Al$_{2}$PSb (11-20) in No. 160, film 4.1 angstroms in thickness
functional: GLLB-SC
calculated smallest direct gap: 3.486 eV

SnGe$_{2}$C$_{3}$ (010) in No. 44, slab thickness 20.0 Å, H-passivated
functional: HSE06@PBE
calculated smallest direct gap: 2.406 eV